Simulation summary

According to DFT (PBEsol), the band of the O-H stretch of weakly hydrogen-bonded OH bonded to two Hf (the lower in wavenumber of 2 such; one mode per cell) at the reacting site after the step O-H* + HfCl4 → O-HfCl3* + HCl on amorphous HfO2 with 6.7 OH/nm² (1.2 nm² supercell) (remark: not checked against measurements; one small patch, and a learned potential made the glass; the product may have lower forms; rough, from few k-points) has an absolute IR intensity A per cell (E ∥ surface, both directions summed) of 550 km/mol.
At the binary-encounter-Bethe (BEB) theory on G0W0 levels//ωB97X-D3(BJ) level, gaseous Pt(CO)2(PMe3) (name: dicarbonyl(trimethylphosphine)platinum) (remark: not checked against measurements) shows a total electron impact ionisation cross-section at 50 eV of 25.6 Å², a total electron impact ionisation cross-section at 70 eV of 27.1 Å², a total electron impact ionisation cross-section at 100 eV of 26.4 Å², a total electron impact ionisation cross-section at 200 eV of 21.1 Å², a total electron impact ionisation cross-section at 500 eV of 12.5 Å² and a total electron impact ionisation cross-section at 1000 eV of 7.62 Å².
At the DFT (PBEsol) level, a single Si adatom on Mo(100) (remark: the same calculation in r2SCAN+rVV10 missed its lab check on barriers) shows a lowest-barrier direction's hop activation energy of 1.568 eV, an activation energy for surface diffusion by hopping, second-lowest-barrier direction of 2.098 eV and a barrier for replacement of a surface-layer atom by the adatom (exchange process) of 1.895 eV.
According to HSE06 ΔSCF on HSE06+D3(BJ) geometries, a Hf atom (bonded to 7 O at 2.02 to 2.29 Å; 2.1 Å from the defect's centre; 2.3 Å into the amorphous HfO2 from the interface) at an O dangling bond (backed by one Hf) (charge +1; 0.3 Å into the amorphous HfO2 from the interface) in a stack of amorphous HfO2 on single-layer WSe2 (remark: atoms' shifts narrowly missed their lab check; one small model of the interface; includes a wider rearrangement of the stack; atoms move off their sites; the frozen core made Hf's shifts 21% too large in test molecules) has a XPS binding-energy shift of Hf 4f from the same atom's defect-free value of 0.81 eV.